Calculated properties

When LaFe2Sn (P63/mmc) is calculated with DFT-LDA, the net spin moment is 0.7 μB/atom. We ran SevenNet-l3i5 (machine-learned potential) on Mn₃FePb₂F₁₂ (manganese iron lead fluoride) (C2) and found that its Voigt–Reuss–Hill shear modulus is 20.44 GPa, its isotropic Young's modulus in the Voigt–Reuss–Hill (VRH) scheme is 55.33 GPa, its polycrystalline Poisson's ratio ν (Hill average) is 0.353, its longitudinal sound velocity v_l (polycrystalline) is 4.265 km/s, its transverse acoustic velocity v_T in polycrystalline form is 2.030 km/s and its elastic-constant Debye temperature T_D is 269.5 K. When CsCuSe (P63/mmc) is calculated with HSE06 hybrid DFT, the theoretical minimum direct energy gap is 1.401 eV. We ran r2SCAN meta-GGA on Pb₂HfSnO₆ (lead hafnium tin oxide) (Fm3̄m) and found that its enthalpy of formation is -2.2 eV atom⁻¹.